We ran r2SCAN on Bi3AgRhTiCa [Pm] and found that its ρ_calc is 8.70 g/cm3, its energy above the lowest-energy combination of other phases is 71 meV/atom, its atomisation energy per atom is 3.60 eV/atom and its N(E_F) is 0.17 per eV per atom.